Simulation summary

ordered InP₀.₂₅As₀.₇₅ (Pmm2) / GGA-PBE / volume: 28.7 A^3/atom